Within transition-state theory on RPBE with r2SCAN+rVV10's prefactor, an isolated Pd adatom on Mg(0001) (remark: the same calculation in r2SCAN+rVV10 missed its lab check on barriers; only a scale, as the barrier is under 3 kT) is found to have a rate constant k_hop(25 °C) per path, easiest direction of 1.5e+11 s⁻¹, a rate constant k_hop(100 °C) per path, easiest direction of 2.4e+11 s⁻¹, a rate constant k_hop(250 °C) per path, easiest direction of 4.3e+11 s⁻¹ and a rate constant k_hop(400 °C) per path, easiest direction of 5.9e+11 s⁻¹.

an isolated Na adatom on W(110) was studied in transition-state theory on RPBE with r2SCAN+rVV10's prefactor (remark: the same calculation in r2SCAN+rVV10 missed its lab check on barriers; only a scale, as the barrier is under 3 kT), where its rate constant k_hop(25 °C) per path, easiest direction equals 1.8e+11 s⁻¹, its rate constant k_hop(100 °C) per path, easiest direction equals 2.6e+11 s⁻¹, its rate constant k_hop(250 °C) per path, easiest direction equals 4e+11 s⁻¹ and its rate constant k_hop(400 °C) per path, easiest direction equals 5e+11 s⁻¹.

Ag/Cu(110) (single adatom, 1.5% biaxial compression) was studied in transition-state theory on r2SCAN+rVV10 (remark: not checked against measurements), where its rate constant k_hop(25 °C) per path, easiest direction equals 2.4e+07 s⁻¹, its rate constant k_hop(100 °C) per path, easiest direction equals 2.3e+08 s⁻¹, its rate constant k_hop(250 °C) per path, easiest direction equals 3e+09 s⁻¹ and its rate constant k_hop(400 °C) per path, easiest direction equals 1.2e+10 s⁻¹.

an isolated Zr adatom on Pd(111) was studied in transition-state theory on r2SCAN+rVV10 with PBEsol's prefactor (remark: this method missed its lab check on barriers; the program warned about an electronic state; the slab's magnetism may be an artefact; only a scale, as the barrier is under 3 kT), where its rate constant k_hop(250 °C) per path, easiest direction equals 2e+11 s⁻¹ and its rate constant k_hop(400 °C) per path, easiest direction equals 3.6e+11 s⁻¹.

an isolated V adatom on the bare TaC(100) surface was studied in transition-state theory on RPBE with r2SCAN+rVV10's prefactor (remark: the same calculation in r2SCAN+rVV10 missed its lab check on barriers), where its rate constant k_hop(25 °C) per path, easiest direction equals 3.5e+07 s⁻¹, its rate constant k_hop(100 °C) per path, easiest direction equals 2.5e+08 s⁻¹, its rate constant k_hop(250 °C) per path, easiest direction equals 2.4e+09 s⁻¹ and its rate constant k_hop(400 °C) per path, easiest direction equals 8.5e+09 s⁻¹.

Within transition-state theory on rev-vdW-DF2 with r2SCAN+rVV10's prefactor, a single Ag adatom on bare monoclinic HfO2(-111) (remark: the same calculation in r2SCAN+rVV10 missed its lab check on barriers) is found to have a rate constant k_hop(25 °C) per path, easiest direction of 1.2e+08 s⁻¹, a rate constant k_hop(100 °C) per path, easiest direction of 8.5e+08 s⁻¹, a rate constant k_hop(250 °C) per path, easiest direction of 8.2e+09 s⁻¹ and a rate constant k_hop(400 °C) per path, easiest direction of 2.9e+10 s⁻¹.

a single Os adatom on monolayer WSe2 was studied in transition-state theory on HSE06//r2SCAN+rVV10 with r2SCAN+rVV10's prefactor (remark: the same calculation in r2SCAN+rVV10 missed its lab check on barriers; the adatom is metastable, as it's lower once it enters or rearranges the surface; assumes that the spin changes freely along the path), where its rate constant k_hop(25 °C) per path, easiest direction equals 0.0065 s⁻¹, its rate constant k_hop(100 °C) per path, easiest direction equals 8.7 s⁻¹, its rate constant k_hop(250 °C) per path, easiest direction equals 32000 s⁻¹ and its rate constant k_hop(400 °C) per path, easiest direction equals 3e+06 s⁻¹.

a single Cu atom adsorbed on a pseudomorphic Ru bilayer on Pt(111) was studied in transition-state theory on PBEsol with r2SCAN+rVV10's prefactor (remark: not checked against measurements; the added element's arrangement is assumed), where its rate constant k_hop(25 °C) per path, easiest direction equals 1.1e+10 s⁻¹, its rate constant k_hop(100 °C) per path, easiest direction equals 3.3e+10 s⁻¹ and its rate constant k_hop(250 °C) per path, easiest direction equals 1.1e+11 s⁻¹.

Within transition-state theory on r2SCAN+rVV10 with PBEsol's prefactor, one Co adatom on strained Rh(111) (εxx = εyy = +1.5%) (remark: not checked against measurements; the slab's magnetism may be an artefact; only a scale, as the barrier is under 3 kT) is found to have a rate constant k_hop(400 °C) per path, easiest direction of 2.8e+11 s⁻¹.

an isolated Pb adatom on the bare AlN(10-10) surface was studied in transition-state theory on rev-vdW-DF2 with r2SCAN+rVV10's prefactor (remark: the same calculation in r2SCAN+rVV10 missed its lab check on barriers; assumes that the spin changes freely along the path), where its rate constant k_hop(25 °C) per path, easiest direction equals 5.1e+08 s⁻¹, its rate constant k_hop(100 °C) per path, easiest direction equals 2.7e+09 s⁻¹, its rate constant k_hop(250 °C) per path, easiest direction equals 1.8e+10 s⁻¹ and its rate constant k_hop(400 °C) per path, easiest direction equals 5.1e+10 s⁻¹.

Sb/TiN(111) (Ti-terminated, clean), single adatom was studied in transition-state theory on RPBE with rev-vdW-DF2's prefactor (remark: the same calculation in r2SCAN+rVV10 missed its lab check on barriers; the program warned about an electronic state; the slab's magnetism may be an artefact), where its rate constant k_hop(25 °C) per path, easiest direction equals 3.3e+10 s⁻¹.

Within transition-state theory on RPBE with r2SCAN+rVV10's prefactor, a single W adatom on Ta(110) with Ga in a quarter of its top layer (remark: not checked against measurements; the added element's arrangement is assumed) is found to have a rate constant k_hop(25 °C) per path, easiest direction of 3.6e-12 s⁻¹, a rate constant k_hop(100 °C) per path, easiest direction of 2.4e-07 s⁻¹, a rate constant k_hop(250 °C) per path, easiest direction of 0.074 s⁻¹ and a rate constant k_hop(400 °C) per path, easiest direction of 82 s⁻¹.